DFT results

At the r2SCAN meta-GGA level, CuCoIrS$_{4}$ (space group Imma) shows a perceptual lightness L* of 69, a CIELAB a* (+ red, − green) of -3, a colour coordinate b* of 6 and a chroma in the CIE L*a*b* colour space of 7.
According to r²SCAN+U, PdVF6 (space group P-1) has a 24 component of the elastic stiffness tensor in Voigt notation of -17.5 GPa, a 25 component of the elastic stiffness tensor in Voigt notation of 10.1 GPa, a 26 component of the elastic stiffness tensor in Voigt notation of 0.7 GPa, a 34 component of the elastic stiffness tensor in Voigt notation of -1.3 GPa, a 35 component of the elastic stiffness tensor in Voigt notation of -3.5 GPa and a 36 component of the elastic stiffness tensor in Voigt notation of -2.1 GPa.
According to r²SCAN shifted to the HSE06 gap, CdTcO4 (space group C2/c) has a long-wavelength refractive index of 2.46, a high-frequency dielectric constant ε$_{∞}$ of 6.06, a refractive index at 589 nm of 2.94, a static electronic birefringence of 0.132, a birefringence Δn at 589 nm of 0.383 and an absorption threshold for vertical transitions at α = 1 μm⁻¹ of 2.01 eV.
At the r²SCAN+rVV10 level, La2CoGaSb (space group P4/mmm) shows a Sb 5p projected DOS at the Fermi level (states/eV per Sb atom) of 0.14.
According to r2SCAN meta-GGA, NaAu$_{3}$Ge (space group Pa$\bar{3}$) has a LSPR quality factor −ε′/ε″ (λ = 633 nm) of 0.19, a solar absorptance at zero transmittance of 37 %, a T$_{vis}$ of a 10 nm film of 20 % and an average interband contribution to Im(ε) in the 800–2500 nm range of 54.
At the r2SCAN meta-GGA level, VFeIrAl (space group F-43m) shows a highest spin moment in any atom-centred sphere of 2.21 μB.
At the r2SCAN meta-GGA level, Y$_{2}$Ni$_{3}$Ga$_{4}$Al (space group P$\bar{4}$m2) shows a perceptual lightness L* of 76, a CIELAB a* (+ red, − green) of 5, a colour coordinate b* of 6 and a chroma in the CIE L*a*b* colour space of 8.
At the r2SCAN meta-GGA level, Fe2CrSi (space group Fm-3m) shows a d$_{NN}$(Fe–Cr) of 2.41 Å and a d$_{NN}$(Fe–Si) of 2.41 Å.